Simulation summary

- Ag2InGaTe4 (I-4): r2SCAN+rVV10 magnetic moment per atom 0.00 μ_B/atom
- Li3Al2 (R-3m), (01-18) surface: DFT-r2SCAN vacuum work function 3.39 eV
- ReNb₇ (I4/mmm, tetragonal): DFT-r2SCAN E_form -0.12 eV/atom
- ZrLa₂O₅ (Pnma, orthorhombic), (100)-oriented surface: r2SCAN+rVV10 surface energy σ 1.19 J/m^2
- ZnCa₂Si₃ (Fmmm, orthorhombic): DFT-r2SCAN E_form -0.50 eV/atom
- In₂Bi₂Te₅ (P3̄m1, trigonal): r2SCAN+rVV10 V/N 32.7 A^3/atom
- Mn2Ru3Ga4 (P-3m1), (10-13) surface: DFT-r2SCAN vacuum work function 4.62 eV
- Y₁₆C₇OS₈ (P1̄, triclinic), treated as non-magnetic: DFT-HSE06 E_form -1.62 eV/atom